First-principles data

compound  space group  system  functional  remark  Ge 2p XPS chemical shift vs. Ge on the La site (q = +1) [eV]
hexagonal La<sub>2</sub>O<sub>3</sub>  No. 164  (Al<sub>La</sub> + Ge<sub>La</sub>) complex, charge -1, atom: Ge with 3 O at 1.94 to 1.98 Å, part of the defect  PBEsol ΔSCF on r2SCAN geometries  such values missed their lab check  -1.36